Relaxed structures from a DFT study of the aqueous oxidation of the Ge-H bond of Ge(GeH3)(SiH3)2-H (a cluster model of SiGe) by H2O2; 3 further explicit waters, one-step oxidation

They can include metastable forms and fragments. Learned potentials proposed many of the starting structures.

The reactants' complex (2 Ge, 18 H, 5 O and 2 Si atoms, singlet), relaxed in B3LYP-D4 in a continuum of water:
27
pbc="F F F"
Si -2.67 2.59 0.405
Ge -0.804 1.21 -0.167
Si -0.765 0.799 -2.521
Ge 1.258 2.311 0.539
H -0.934 -0.129 0.589
O -0.661 -2.685 -1.21
O 0.643 -3.174 -1.589
O 2.288 -1.281 -0.622
O -0.496 -3.072 1.458
O 1.484 -1.213 2.037
H -2.577 3.887 -0.317
H -2.693 2.87 1.865
H -3.956 1.941 0.033
H 0.451 0.04 -2.909
H -1.965 0.039 -2.958
H -0.75 2.1 -3.243
H 1.535 2.023 2.031
H 2.467 1.812 -0.281
H 1.146 3.839 0.351
H -0.675 -2.845 -0.226
H 1.251 -2.438 -1.293
H 2.185 -0.39 -0.988
H 2.04 -1.194 0.328
H -1.307 -2.848 1.94
H 0.167 -2.403 1.746
H 2.157 -1.46 2.692
H 1.181 -0.33 2.307

The products' complex (2 Ge, 18 H, 5 O and 2 Si atoms, singlet), relaxed in B3LYP-D4 in a continuum of water:
27
pbc="F F F"
Si -2.13 -0.736 -2.692
Ge -0.722 -1.097 -0.787
Si -0.958 -3.266 0.217
Ge 1.622 -0.527 -1.226
H -1.137 1.724 -0.033
O -0.927 2.652 -0.329
O -1.386 0.118 0.439
O -0.047 -0.204 2.797
O 2.276 1.108 2.221
O 1.459 3.295 0.811
H -1.755 -1.692 -3.767
H -1.963 0.651 -3.197
H -3.554 -0.95 -2.327
H -0.221 -3.295 1.508
H -2.389 -3.573 0.474
H -0.394 -4.303 -0.686
H 2.094 -1.222 -2.52
H 2.527 -0.993 -0.067
H 1.776 0.997 -1.395
H -1.656 3.197 0.001
H -0.927 0.01 1.311
H 0.169 -1.145 2.887
H 0.82 0.243 2.618
H 2.764 0.541 1.603
H 2.005 1.895 1.681
H 2.063 3.491 0.079
H 0.591 3.083 0.377
